{"compound": "ScGaAl2O6", "space_group": "Pna21", "system": "(100) surface", "method": "r²SCAN", "surface energy per unit area [J/m2]": 1.7}
{"compound": "intermetallic SrAuAl₄(130) surface", "space_group": "Cmcm", "method": "r²SCAN", "remark": "perhaps lowered by a distortion", "surface energy per unit area [J/m2]": 0.9}
{"compound": "Cs₈Ta₆O₁₉ (cesium hexatantalate)", "space_group": "I4/m", "system": "(001) surface", "method": "r²SCAN", "surface energy per unit area [J/m2]": 0.3}
{"compound": "MgPtTeO6", "space_group": "P321", "system": "(11-21) surface", "method": "r²SCAN", "remark": "may be polar", "surface energy per unit area [J/m2]": 1.6}